Computed values

We ran PBEsol+DMFT at 600 K with a fixed double counting, paramagnetic on TaCo2Ni (P4/mmm) (double counting: fixed, kelvin: 600) and found that its band gap of the paramagnetic state from DMFT is 0.0 eV, its DFT+DMFT mass enhancement factor is 1.5, its DMFT Sommerfeld coefficient per mole of formula units is 20.5 mJ/(mol K²), its largest screened local moment along one axis from paramagnetic DMFT is 0.2 μ_B and its largest instantaneous local magnetic moment along one axis from DMFT is 1.43 μ_B.